First-principles data

CoFeN2 in P-4m2, +0.8% biaxial strain in the (001) plane by PET-OMat-S (machine-learned potential) → minimum optical phonon frequency ω_min at the Γ point (imaginary modes negative) 117.2 cm^-1
LiAgBrI in R3m by MACE-MPA-0 (machine-learned potential) → formation energy -0.92 eV atom⁻¹